Computed values

Formula, Symmetry, Functional, Energy of mixing from CdSe and CdS in the P42/mnm structure [meV/atom]
Cd₂SSe, No. 65, HSE06 hybrid DFT, 2.774